According to revPBE+SOC, ruthenium metal (Ru) has a density of states within about 0.2 eV of the Fermi level of 0.792 states/eV per atom and a mean Fermi velocity of 6.977 10⁵ m/s.